Within DFT-HSE06, the (As_Ge + S_Ge) complex in Ge (at the measured lattice, charge +1, C3v symmetry) is found to have a mean S–Ge distance over 3 neighbors of the defect S atom in a 64-site cell with one k-point of 2.375 Å.